1. HfZr2N4 [Cmcm, No. 63]: HSE06 hybrid DFT calculated electronic band gap 0.75 eV
2. BaMg5Hg2 [Immm, No. 71]: HSE06 hybrid DFT calculated electronic band gap 0.00 eV
3. Rb2As3 [Fmmm]: HSE06 hybrid DFT calculated electronic band gap 0.94 eV
4. yavapaiite-type BaHf(PO4)2: r2SCAN+rVV10 calculated electronic band gap 5.65 eV